Computed values

La$_{3}$Pt$_{8}$Zn [R3m] | r2SCAN meta-GGA | number of 3d electrons per zinc atom in filled states 10 | band center ε_3d − E$_{F}$ of occupied Zn states -7.47 eV
C12H10N2O5 [P-1] | r2SCAN+rVV10 | number of 2p electrons per nitrogen atom in filled states 2.7 | centroid of the occupied N 2p PDOS (E$_{VBM}$ = 0) -7.26 eV
In$_{4}$LaRh [Pmma] | r2SCAN meta-GGA | number of 5d electrons per lanthanum atom in filled states 2.2 | band center ε_5d − E$_{F}$ of occupied La states -2.61 eV | number of 4f electrons per lanthanum atom in filled states 0.2 | band center ε_4f − E$_{F}$ of occupied La states -1.69 eV | number of 4d electrons per rhodium atom in filled states 8.4 | band center ε_4d − E$_{F}$ of occupied Rh states -2.94 eV
La2Pd2GeAs [P-6m2] | r2SCAN meta-GGA | number of 4s electrons per germanium atom in filled states 1.4 | band center ε_4s − E$_{F}$ of occupied Ge states -8.29 eV | number of 4p electrons per germanium atom in filled states 3.1 | band center ε_4p − E$_{F}$ of occupied Ge states -1.93 eV | number of 4s electrons per arsenic atom in filled states 1.5 | band center ε_4s − E$_{F}$ of occupied As states -10.98 eV
Au$_{3}$Cl$_{8}$Rb$_{3}$ [C2/c] | r2SCAN+rVV10 | number of 4p electrons per rubidium atom in filled states 6.0 | centroid of the occupied Rb 4p PDOS (E$_{VBM}$ = 0) -10.13 eV | number of 5d electrons per gold atom in filled states 9.4 | centroid of the occupied Au 5d PDOS (E$_{VBM}$ = 0) -3.26 eV | number of 3p electrons per chlorine atom in filled states 5.5 | centroid of the occupied Cl 3p PDOS (E$_{VBM}$ = 0) -3.06 eV
ordered MgTe$_{0.25}$Se$_{0.5}$S$_{0.25}$ [P$\bar{4}$m2] | r2SCAN+rVV10 | number of 5s electrons per tellurium atom in filled states 1.8 | centroid of the occupied Te 5s PDOS (E$_{VBM}$ = 0) -10.01 eV | number of 5p electrons per tellurium atom in filled states 5.4 | centroid of the occupied Te 5p PDOS (E$_{VBM}$ = 0) -1.47 eV | number of 4p electrons per selenium atom in filled states 5.4 | centroid of the occupied Se 4p PDOS (E$_{VBM}$ = 0) -2.14 eV
K5La4Si4O16F [I-4] | r2SCAN meta-GGA | number of 3p electrons per potassium atom in filled states 5.9 | centroid of the occupied K 3p PDOS (E$_{VBM}$ = 0) -11.37 eV | number of 5d electrons per lanthanum atom in filled states 1.1 | centroid of the occupied La 5d PDOS (E$_{VBM}$ = 0) -2.36 eV | number of 4f electrons per lanthanum atom in filled states 0.2 | centroid of the occupied La 4f PDOS (E$_{VBM}$ = 0) -1.46 eV
NbO$_{4}$Sb [Cm] | r2SCAN meta-GGA | number of 2p electrons per oxygen atom in filled states 4.9 | centroid of the occupied O 2p PDOS (E$_{VBM}$ = 0) -3.12 eV